Computed values

Sn$_2$SiGeS$_4$Se$_4$ (P1) | MACE-MPA-0+D3(BJ) (machine-learned potential) | bulk modulus 39 GPa
YZrCu$_4$Si$_4$ (yttrium zirconium copper silicide) (P4/mmm) | DFT-PBEsol | bulk modulus 143 GPa
HfTiSi$_4$ (hafnium titanium silicide) (Pmma) | DFT-PBEsol | bulk modulus 140 GPa
BaPd8P2 (C2/m) | MACE-MPA-0 (machine-learned potential) | bulk modulus 111 GPa
LaN$_2$ (lanthanum nitride) (I4/mmm) | PET-MAD-S 1.6 (machine-learned potential) (remark: doubtful: the cell is unstable against strain in DFT) | bulk modulus 120 GPa
intermetallic Sr$_4$Pd$_8$In$_3$Ga (Fmm2) | PET-OMat-S (machine-learned potential) | bulk modulus 45 GPa
LaFe$_2$C$_2$ (lanthanum iron carbide) (Fddd) | PET-OMat-S (machine-learned potential) | bulk modulus 194 GPa
Si$_5$C$_3$ (I$\bar{4}$2m) | DFT-r2SCAN | bulk modulus 173 GPa